| crystal | space group | system | functional | remark | result |
|---|---|---|---|---|---|
| 4H-SiC | - | F_i-Cl_C, 4H polytype, charge +1, spin 1/2, on the hexagonal site of C, about C1 symmetry, nucleus: Si with 4 C at 1.88 to 1.90 Å and 1 Si at 2.63 Å, 2.63 Å from the atom with the most spin | DD-PBE0 on HSE06 geometries | - | integrated spin magnetization in the atom's Voronoi volume 0.052 electrons |
| La interstitial in a-ZrSiO4 | - | charge state +3, averaged over the lowest-energy site in each cell | r2SCAN meta-GGA | a learned potential made the glass | q_Bader(La) 2.30 e; total magnetic moment 0.0 μB |
| WF6 on clean TiC(100) | - | coverage 0.82 per nm², reacted: split into WF5 (on C and Ti) and F (on Ti), 1 W-F bond opened | r2SCAN+rVV10 | this method missed its lab check; other products may be lower | ΔE_ads, reactive, from the gas phase (exothermic < 0) -2.72 eV |
| fluorinated α-Al2O3(0001) with 10.2×10¹⁴ F/cm² | - | ligand transfer F* + HI → I* + HF, which hands I to a top Al atom (originally bonded to 2 O and 2 F), 1.37 nm² surface cell | rev-vdW-DF2//r2SCAN+rVV10 | not checked against measurements; the starting site has a lower form | E_ads before reaction (negative = bound) -0.23 eV; net reaction energy including product desorption, relative to the separated reactants 0.29 eV; E(adsorbed products) − E(separated reactants) 0.15 eV; ΔE_des of the gaseous product 0.13 eV |
| α-quartz SiO2 | P3221 | Ge on Si's site next to interstitial H, in its lowest form at each charge | DD-r2SCAN | not checked against measurements | relaxation volume in charge state +1 with the Fermi level at the valence band maximum 1.0 Å³; relaxation volume ΔV_rel of the +1 charge state, Fermi energy at the conduction band edge 21.7 Å³; ∂E^f/∂ε_biax, (001) plane, tensile ε > 0, q = +1, EF = VBM 0 meV/%; strain derivative of the defect formation energy for uniaxial stress along [100] (tensile strain positive), charge state +1, EF at the VBM, minimum over defect orientations -17 meV/%; maximum strain derivative of the defect formation energy over orientations, uniaxial tension along [100], charge state +1, Fermi level at the VBM 11 meV/% |
| TiN(100) (clean surface) | - | C atom (in C4H12NSi; bonded to 3 H and C; one of 3 alike) of the adsorbed product of the step SiH2(NHtBu)2 → SiH2(NHtBu)* + NHtBu*, coverage = 0.86/nm2 | RPBE ΔSCF on r2SCAN+rVV10 geometries | not checked against measurements; the program warned about the relaxation's electronic state; the product may have lower forms; the hole is probably overscreened in this small cell | core-level C 1s binding-energy shift (relative to C bonded to 3 H and C in gaseous SiH2(NHtBu)2, after adding the adsorbate-free surface's work function) -1.27 eV |
| Ru(10-10) with 1.1 Cl per nm² on its terrace | - | etch step *RuOCl + *Cl → RuOCl2(g) (the Ru is an adatom, and takes Cl from the terrace), 0.92 nm² cell | r2SCAN+rVV10 | not checked against measurements; r2SCAN+rVV10's magnetism here may be an artefact | reaction energy excluding product desorption 0.35 eV |
| H–Si(111) (one Si–H bond per surface Si) | - | band of the antisymmetric Si-C stretch of CH3 bonded to Si (mixed with the rock of CH3 bonded to Si; 2 modes per cell) at the reacting site after the step Si-H* + SiMe3(NMe2) → Si-SiMe3* + HNMe2, cell area 1.2 nm² | r2SCAN+rVV10 | the product may have lower forms | intensity-weighted average harmonic wavenumber 689 cm^-1; harmonic vibrational frequency upon H-to-D isotopic substitution 542 cm^-1 |
| conversion of adsorbed HfI4 and adsorbed hydrogen into adsorbed HfI3 and adsorbed HI on Hf/N-terminated HfN(100) | - | - | harmonic transition-state theory on optB88-vdW//rev-vdW-DF2 | the same calculation in rev-vdW-DF2 missed its lab check on barriers; freeing the products takes more than this barrier; a reactant or product has no intact minimum | log10 of the forward rate constant in s⁻¹ at 200 °C, per site at unit coverages -15.2; log10 of the forward rate constant in s⁻¹ at 300 °C, per site at unit coverages -10.2; log10 of the forward rate constant in s⁻¹ at 400 °C, per site at unit coverages -6.6 |
| Cd-substituted AlAs (F-43m, 3.12% Cd occupancy on the Al site, 6.8×10²⁰ cm⁻³) | - | neutral dopants on a regular lattice, r2SCAN cell of the dopant-free crystal, SOC off | LAK on r2SCAN geometries | not checked against measurements | doping-induced shift of the lowest sublevel of the split valence band edge -0.390 eV; spectral weight in the lowest-energy level arising from valence band edge splitting 19 %; dopant-induced energy shift of the second-lowest-lying state split from the valence-band edge 0.163 eV; spectral weight in the next-to-lowest level arising from valence band edge splitting 79 % |
| zinc-blende GaP | F-43m | interstitial C, charge +1, 1 unpaired electron, no free-carrier scattering, 1e20 defects/cm³ | PBEsol (partly with r2SCAN force constants) + T-matrix and Boltzmann transport | the same calculation in r2SCAN missed its lab check on dopants that give free carriers; the defect's scattering is probably a little low; leaves out scattering by the defect's spin or reorientation; from a small supercell, whose images affect the defect strongly | drop in κ_lat at room temperature 67 %; extra thermal resistivity at room temperature 21 m K/kW |
| As vacancy near the interface of Al2O3 on cation-terminated In0.5Ga0.5As(001) | - | IF 1, upper cation-terminated (001) In0.5Ga0.5As face against Al2O3, depth 2.0 Å in In0.5Ga0.5As, NN: 2 Ga, 2 In | HISS | one site in one model; a metastable level in HSE06; the same calculation in HSE06 missed its lab check | defect transition level (+3/+2) above EV of In0.5Ga0.5As 0.36 eV |
| the aqueous cleavage of the Mo-N bond of MoO2(OH)-NHMoO2OH (a cluster model of the oxidised surface of a nitride of Mo) by HF with H3O⁺ | - | 3 further explicit waters, etchant at 1 mol/L, its parts already together, a path on which the metal first binds the new group | B3LYP-D4/C-PCM | this method missed its lab check; the metal has fewer neighbors than in many solids, so may react far more easily than its film; the metal may hold too few waters; ωB97M-V's barriers on metals are below measured ones; forms with a further bridge, which can be much lower, were left out | ΔG(lower → upper point) at T = 25 °C using the barrier-determining pair from ωB97M-V 26.4 kJ mol⁻¹ |
| amorphous indium gallium oxide with an atomic In:Ga ratio of 2:1 | - | O atom (bonded to 4 In at 2.14 to 2.25 Å), undefected host, quenched structure no. 6 | LAK on r2SCAN geometries | such values missed their lab check; a learned potential made the glass; the sign means little, as η is near 1 | C_Q(¹⁷O) -1.68 MHz |
| amorphous HfAl2O5 | - | reaction Al-O + H2 → Al-H + H-O of one molecule with one Al-O bond, at one 1.79 Å bond picked as typical, with the attacked Al bonded to 4 O, and the leaving O to 1 Al and 2 Hf at angles of 120° and 128° to the bond | r2SCAN+rVV10 | not checked against measurements; a learned potential made the glass; the search is unsure in glasses with a metal | relative energy ΔE of the reactant complex (free gas + empty glass = 0) 0.22 eV |
| ZrC | Fm-3m | Y migration by the vacancy mechanism, on Zr's site, paired with a vacancy of Zr | RPBE on r2SCAN geometries | not checked against measurements | binding energy of the solute–vacancy pair (positive values mean binding) 0.61 eV |
| bare GaAs(110) | - | C atom (in C6H14N; bonded to 3 H and C; one of 4 alike) of the adsorbed product of the step SiH3(NiPr2) → SiH3* + NiPr2*, coverage 0.74 per nm² | r2SCAN ΔSCF on r2SCAN+rVV10 geometries | not checked against measurements; the product may have lower forms | ΔEB(C 1s) relative to C coordinated by 3 H and one C in SiH3(NiPr2) gas -1.32 eV; initial-state C 1s binding energy shift with respect to C bound to 3 H and another C in gaseous SiH3(NiPr2) 0.14 eV; relaxation contribution to the C 1s chemical shift, referenced to carbon bonded to 3 H and one C in the free SiH3(NiPr2) molecule -1.46 eV |
| bare Cu(111) | - | C atom (bonded to 3 H and O) of intact adsorbed OCH3, coverage 1.14 per nm² | RPBE ΔSCF on r2SCAN+rVV10 geometries | - | C 1s binding energy (referenced to the Fermi level, calibrated to one measured line) 285.82 eV |
| monoclinic HfO2 | P21/c | Sr on Hf's site next to Ta on Hf's site, charge -2, spin 1/2, about C1 symmetry, nucleus: Ta with 7 O at 1.94 to 2.29 Å, part of the defect and with the most spin | HSE06 hybrid DFT | transition-metal guests' couplings missed their lab check; much of the isotropic part may be the PAW potential's error; the PAW potential made test molecules' isotropic parts too large; the orbital term is left out, and may be large; the isotropic part lacks core polarization; in a test radical the isotropic part was over 25% off the all-electron value | A(¹⁸¹Ta) principal component (smallest in magnitude) -362 MHz; ¹⁸¹Ta principal hyperfine constant of second-largest magnitude -412 MHz; ¹⁸¹Ta A-tensor principal component with the largest absolute value -601 MHz |
| additional Br atom in a-TiSi | - | over-barrier hopping only, averaged over simulation cells | RPBE + harmonic transition-state theory on rescaled r2SCAN geometries and vibrations | not checked against measurements; a site's energy may be too low, if the glass itself settled; a most stable site has a host atom moved to another place, and a lower one may have been missed; a saddle's energy may be too low, if the glass itself settled; an unconverged hop may be higher; the chain of hops may not join up in DFT; mostly host atoms move at a saddle, so the prefactor is poor; for H in metallic glasses such barriers are mostly above the measured ones; a learned potential made the glass; may be off by several orders of magnitude | log₁₀ D (D in m²/s) at 25 °C -53.8; log₁₀ D (D in m²/s) at 100 °C -44.4; log₁₀ D (D in m²/s) at 400 °C -27.8 |
| polar o-ZrO2 (Pca21) with 12.5% Al on the cation sublattice, 3.12% compensating vacancies on the O sublattice and sequential dopant filling of neighboring cation planes normal to the a axis | - | Zr28Al4O62 cell at zero stress, most favorable ferroelectric switching path found without constraints in 32 formula units | DFT (PBEsol) | not checked against measurements; the polar phase is strongly distorted | switching barrier Eb 38.6 meV per formula unit |
| bare Rh(111) surface | - | band of the rock of CH3 bonded to C (mixed with the C-C stretch of CH3 bonded to C; the 2nd highest in wavenumber of 3 such; one mode per cell) at the reacting site before the step Et* + H* → C2H6 (earlier: C2H6 dissociates at a bond to H), cell area 1.0 nm² | rev-vdW-DF2 | not checked against measurements | infrared intensity I⊥ (per cell, field perpendicular to the surface plane) 0.9 km/mol |
| cubic SrTiO3 (Pm-3m) with Sb on 6.25% of the Ti sites (1.0×10²¹ cm⁻³) | - | periodic array of neutral dopants, at the undoped r2SCAN lattice, no spin-orbit coupling | LAK on r2SCAN geometries | not checked against measurements; forms that distort the whole host were lower | band velocity at the Fermi surface normalized to the undoped band's (corrected for the dopant array's band folding) 0.95; Fermi-surface spectral weight of the unfolded band 88 %; Sb character of the band at the Fermi surface 0.2 %; percentage contribution of the replaced atom to the undoped band at the Fermi level 6.1 % |
| HCl-covered rutile GeO2(110) (8.4 HCl/nm², initially bare) | - | removal of one surface atom as GeCl4(g), 1.07 nm² surface cell | HSE06//r2SCAN+rVV10 | not checked against measurements; an upper bound; sensitive to the slab's thickness | ΔE_removal at the most favorable site found, with any ligands drawn from the surface -0.21 eV |
| Al2SiO5/GaN(0001) | - | Ga atom (bonded to 1 H at 1.83 Å and 4 N at 1.96 to 2.02 Å; bonded to the added H; 4.2 Å into the GaN from the interface at the N face (000-1) of GaN) at interstitial H (charge -1; 4.9 Å into the GaN from the interface at the N face (000-1) of GaN) in a stack | HSE06 ΔSCF | atoms' shifts narrowly missed their lab check; one small model of the interface | EB(Ga 2p, with defect) − EB(Ga 2p, same atom without defect) -0.70 eV |
| orthorhombic TiSi2 | #63 | C49-type, a < c < b, sheared along [100] on (001), with the other five stress components relaxed | RPBE | not checked against measurements; in r2SCAN an instability sets in before the peak | engineering shear strain at peak shear stress 21 % |
| tetragonal Al2SbAs | #115 | Ar_i defect, chemically ordered alloy | r2SCAN+rVV10 with HSE06 band edges | the carriers may be the host's own; a charge may not be stable; a lower state may be missing; spin-orbit coupling matters here, and is left out | (2+/0) CTL above the VBM 0.07 eV; (2+/0) CTL below the CBM 1.26 eV |
| gaseous W(NH2)3 | - | name: triamidotungsten | binary-encounter-Bethe (BEB) theory on Hartree-Fock orbitals with an ωB97M-V threshold | not checked against measurements | Maxwellian electron-impact ionization rate coefficient at Te = 2 eV 9.1e-16 m³/s; Maxwellian electron-impact ionization rate coefficient at Te = 3 eV 5.2e-15 m³/s |
| pristine Al(111) | - | C atom (in C5H7CuO2; bonded to 3 H and C; one of 2 alike) of the adsorbed product of the step Cu(acac)2 → Cu(acac)* + acac*, coverage = 0.91/nm2 | RPBE ΔSCF on r2SCAN+rVV10 geometries | not checked against measurements; the product may have lower forms | work-function-corrected C 1s binding energy shift vs. C with 4 bonded H neighbours in CH4 vapour (Φ of the adsorbate-free surface added) -1.44 eV |
| AlAs | - | Cr_Al defect, most stable geometry for each charge state | HSE06 hybrid DFT | not checked against measurements | relaxation volume in charge state -1 with the Fermi level at the valence band maximum 4.9 Å³; relaxation volume ΔV_rel of the -1 charge state, Fermi energy at the conduction band edge 8.3 Å³; minimum dE_f/dε over defect orientations for biaxial tensile strain in the (001) plane, q = -1, EF at the VBM -79 meV/%; largest (most positive) strain derivative of the formation energy among defect orientations, (001) biaxial tension, charge state -1, Fermi level at the valence band maximum 3 meV/%; strain derivative of the defect formation energy for uniaxial stress along [110] (tensile strain positive), charge state -1, EF at the VBM, minimum over defect orientations -38 meV/%; maximum strain derivative of the defect formation energy over orientations, uniaxial tension along [110], charge state -1, Fermi level at the VBM 2 meV/% |
| amorphous indium gallium oxide with an atomic In:Ga ratio of 3:1 | - | O atom (bonded to 3 In and 1 Ga; 2.63 Å from the defect) at an O vacancy holding one H (charge +1; as H on metal; the missing O was bonded to 3 In and 1 Ga; nearest metals In at 2.1 Å, Ga at 2.2 Å, In at 2.2 Å, In at 2.5 Å and In at 3.4 Å) | r2SCAN meta-GGA | not checked against measurements; a learned potential made the glass; without the cell's charged background, about 0.2 eV higher per unit of positive charge; with the core hole its sign may differ | initial-state O 1s core-level binding energy shift relative to the O average in the defect-free film -0.24 eV; O 1s binding energy shift without final-state effects, relative to the same atom in the absence of the defect 0.35 eV |
| single Ta adatom on 1L h-BN | - | - | rev-vdW-DF2 | the same calculation in r2SCAN+rVV10 missed its lab check on barriers; a closer site of lower spin may have been missed; functionals disagree on its spin | hopping diffusion barrier E_hop along the lowest-barrier direction 0.086 eV |